{"formula": "SrPd4Al8", "sg": "C2/m", "xc": "optB88-vdW", "DOS within ~0.4 eV of E_F [states/eV per atom]": 0.288}
{"formula": "TiCs₂ClBr₅", "sg": "I4mm, tetragonal", "case": "(1 0 0) slab, 7.5 Å thick", "xc": "HSE06 hybrid DFT", "surface energy σ [J/m²]": 0.07}
{"formula": "Co2FeAl", "sg": "Fm-3m", "case": "Li substituting for Fe, 1 in 8", "xc": "HSE06 hybrid DFT", "remark": "doubtful", "substitutional energy [eV]": 1.71}
{"formula": "SrYO (strontium yttrium oxide)", "sg": "C2/m, monoclinic", "xc": "r2SCAN+D3(BJ)-ATM", "DOS within ~0.4 eV of E_F [states/eV per atom]": 0.669}
{"formula": "HfCo₂P₂ (hafnium cobalt phosphide)", "sg": "P3̄m1, trigonal", "case": "(112̄0) slab, 12.7 Å thick", "xc": "r2SCAN+rVV10", "DOS within ~0.2 eV of E_F [states/eV per atom]": 0.784}
{"formula": "Fe2RhPd", "sg": "P4/mmm", "case": "Pt substituting for Pd, 1 in 8", "xc": "DFT (PBEsol)", "DOS within ~0.4 eV of E_F [states/eV per atom]": 0.869, "net spin magnetization integrated over the cell [μ_B]": 0.000, "largest on-site spin moment [μ_B]": 2.886}
{"formula": "GaAl₃N₂PSb", "sg": "Amm2, orthorhombic", "xc": "DFT (PBEsol)", "cell volume per atom [Å³/atom]": 16.3}
{"formula": "Sn₄Ge₄SeSTe₆", "sg": "P1̄, triclinic", "xc": "SevenNet-0 (machine-learned potential)", "cell volume per atom [Å³/atom]": 28.5}